K3NbO2SeS (Cm) / LDA (remark: doubtful: it includes the strain energy of another functional's geometry) / excess enthalpy over a mechanical mixture of Fmm2 K3NbO2S2 and Fmm2 K3NbO2Se2: 0.018 meV atom⁻¹